DFT results

crystal; system; functional; remark; initial-state O 1s binding-energy shift (relative to its element's mean in the defect-free film) [eV]; initial-state O 1s binding-energy shift (relative to the same atom without the defect) [eV]
amorphous InGaZnO4; "O atom (bonded to 4 Zn; 2.43 Å from the defect) at an O vacancy (charge 0; the missing O was bonded to 1 In, 1 Ga and 2 Zn; nearest metals Zn at 1.5 Å, Ga at 2.0 Å, Zn at 2.3 Å, In at 2.9 Å and Ga at 3.3 Å)"; r²SCAN; "not checked against measurements; a learned potential made the glass; with the core hole its sign may differ"; 0.67; 0.56